First-principles data

Hg2Cu2AuNaI8 (space group F222, no. 22)
functional: MACE-MPA-0 (machine-learned potential)
volume: 39.0 Å³ per atom

TaLaO4 (space group Cmc21, no. 36), neutral lanthanum-site vacancy, 24 atoms per supercell
functional: DFT-PBE
net spin moment of the cell: 1 μB
largest spin moment on one atom: 0.460 μB

NbTaLi2O6 (space group R3, no. 146), neutral lithium-site vacancy (site 1 of 2), 40-site supercell, all Δμ = 0 relative to the elemental phases
functional: PET-OMat-S (machine-learned potential)
defect formation energy: 4.14 eV

khatyrkite (CuAl2), (101) surface, thickness t = 5.6 Å
functional: MACE-MPA-0 (machine-learned potential)
surface energy: 1.03 J/m²

AlGaCu (110) (space group F-43m, no. 216), thickness t = 10.1 Å
functional: DFT-PBEsol
remark: doubtful
density of states within about 0.2 eV of the Fermi level: 0.285 states/eV per atom

InNaO2 (space group R-3m, no. 166)
functional: DFT-PBE
lattice constant a: 3.286 Å
lattice constant c: 16.61 Å
density: 5.448 g/cm³
mean distance to the nearest neighbour: 2.295 Å
shortest distance between two atoms: 2.237 Å
observed: a = 3.235, c = 16.35 Å (CsCl2I type)

BiAuK2 (space group Cmcm, no. 63)
functional: DFT-PBE
highest zone-centre vibration of the computed cell: 144.4 cm⁻¹

Sn4Cu3Au (space group C2/m, no. 12)
functional: DFT (r2SCAN)
volume: 19.7 Å³ per atom